First-principles data

When I_i diffusion in iridium monosilicide (Pnma, orthorhombic) (at rest I takes a site of Si and pushes that atom out) is calculated with PBEsol on rescaled r2SCAN geometries (remark: not checked against measurements; the lowest interstitial has a host atom off its site, which may take a high barrier to reach; the small cell strains the interstitial, raising its energy; the small cell strains the saddle, raising its energy; a lower path may have been missed; reaching this path from the most stable site may cost more), the migration barrier for diffusion within the (100) plane (without zero-point energy) is 2.58 eV and the migration barrier for diffusion within the (100) plane (with zero-point energy from r2SCAN) is 2.56 eV.